First-principles data

At the LDA on r2SCAN+rVV10 geometries level, the Mo/o-Hf$_{0.5}$Zr$_{0.5}$O$_2$/Mo stack in short circuit ((001)-oriented Pca2_1 film, (110)-oriented metal) (8 cation planes thick, ordered alloy, bcc Mo strained to fit the film, abrupt single-domain model, polarization counted from cubic fluorite, with W in place of all the outermost cations and 1 O added for each outermost cation at its top interface, polarized away from the top interface) (remark: the same calculation in HSE06 missed its lab check; the film became distorted at an interface) shows an electron barrier height for polarization directed away from the interface of 1.89 eV, an n-type SBH (polarization into the interface) of 1.17 eV, a hole SBH at the interface on the tail side of the polarization vector of 2.12 eV and a hole Schottky barrier height with polarization pointing toward the interface of 2.84 eV. According to TASK on r2SCAN+rVV10 geometries, a shorted capacitor of tetragonal (P42/nmc) Hf0.5Zr0.5O2 (100) between Ti-ended TiN(111) electrodes (8 cation planes thick, ordered alloy, clamped to the polar phase's lattice, pseudocubic indices, fourfold axis in the plane along the polar phase's long axis, rock-salt TiN strained to fit the film, abrupt single-domain model) (remark: the same calculation in HSE06 missed its lab check) has a Schottky barrier for electrons, averaged over the two electrodes of 0.75 eV and a hole barrier height averaged over both interfaces of 4.82 eV. At the HSE06 band edges on the r2SCAN+rVV10 line-up level, the W/o-Hf$_{0.5}$Zr$_{0.5}$O$_2$/W stack in short circuit ((001)-oriented Pca2_1 film, (110)-oriented metal) (8 cation planes thick, ordered alloy, bcc W strained to fit the film, abrupt single-domain model, polarization counted from cubic fluorite, with 1/2 O added and 1/2 H added for each outermost cation at its top interface, polarized away from the top interface) (remark: this method missed its lab check) shows an electron barrier height for polarization directed away from the interface of 2.11 eV, an n-type SBH (polarization into the interface) of 2.31 eV, a hole SBH at the interface on the tail side of the polarization vector of 3.66 eV and a hole Schottky barrier height with polarization pointing toward the interface of 3.45 eV. At the RPBE on r2SCAN+rVV10 geometries level, a shorted capacitor with tetragonal (P42/nmc) HfO$_2$(100) meeting the terminal Ti plane of TiN(111) at both interfaces (8 cation planes thick, clamped to the polar phase's lattice, pseudocubic indices, fourfold axis in the plane along the polar phase's long axis, rock-salt TiN strained to fit the film, abrupt single-domain model) (remark: the same calculation in HSE06 missed its lab check) shows a Schottky barrier for electrons, averaged over the two electrodes of 0.78 eV and a hole barrier height averaged over both interfaces of 3.98 eV. At the PBEsol with a finer k-mesh on r2SCAN+rVV10 geometries level, an orthorhombic (Pca2_1) HfO$_2$(111) ferroelectric capacitor with N-terminated WN(0001) electrodes at zero bias (single-domain film of 6 cation layers, sharp interfaces, WN (NiAs structure) strained to the film lattice, P relative to cubic fluorite) (remark: the same calculation in HSE06 missed its lab check; the electrode is strained by up to 5.0%; an electrode reconstructed) shows an electron barrier height for polarization directed away from the interface of 1.76 eV, an n-type SBH (polarization into the interface) of 2.58 eV, a hole SBH at the interface on the tail side of the polarization vector of 2.60 eV and a hole Schottky barrier height with polarization pointing toward the interface of 1.78 eV. At the PBEsol with a finer k-mesh on r2SCAN+rVV10 geometries level, a short-circuited LaNiO$_3$(001)/Hf$_{0.5}$Zr$_{0.5}$O$_2$(001)/LaNiO$_3$(001) capacitor with a polar Pca2_1 film and NiO$_2$-terminated electrodes (8 cation planes thick, ordered alloy, cubic perovskite LaNiO3 strained to fit the film, abrupt single-domain model, polarization counted from cubic fluorite) (remark: the same calculation in HSE06 missed its lab check; the electrode is strained by up to 6.2%; an electrode reconstructed; a band edge is near the Fermi level in r2SCAN+rVV10, so carriers may spill into the film) shows an electron barrier height for polarization directed away from the interface of 3.98 eV, an n-type SBH (polarization into the interface) of 3.75 eV, a hole SBH at the interface on the tail side of the polarization vector of 0.06 eV and a hole Schottky barrier height with polarization pointing toward the interface of 0.29 eV. According to PBEsol on r2SCAN+rVV10 geometries, the Ru/o-Hf$_{0.5}$Zr$_{0.5}$O$_2$/Ru stack in short circuit ((111)-oriented Pca2_1 film, (0001)-oriented metal) (abrupt monodomain MFM stack, ordered alloy of 6 cation layers, hcp Ru strained to the ferroelectric, 1/2 additional F per terminal cation at the top electrode, P taken relative to cubic fluorite and pointing away from that electrode) (remark: the same calculation in HSE06 missed its lab check) has an electron barrier height for polarization directed away from the interface of 1.53 eV, an n-type SBH (polarization into the interface) of 1.77 eV, a hole SBH at the interface on the tail side of the polarization vector of 2.51 eV and a hole Schottky barrier height with polarization pointing toward the interface of 2.26 eV. At the TASK on r2SCAN+rVV10 geometries level, a shorted capacitor of wurtzite Al0.67Sc0.33N (0001) between Pt(111) electrodes (6 cation planes thick, ordered alloy with zigzag chains of the rarer cation, fcc Pt strained to fit the film, abrupt single-domain model) (remark: the same calculation in HSE06 missed its lab check; the film is so thin that its interfaces distort its middle) shows an electron barrier height for polarization directed away from the interface of 2.48 eV, an n-type SBH (polarization into the interface) of 2.70 eV, a hole SBH at the interface on the tail side of the polarization vector of 1.52 eV and a hole Schottky barrier height with polarization pointing toward the interface of 1.30 eV.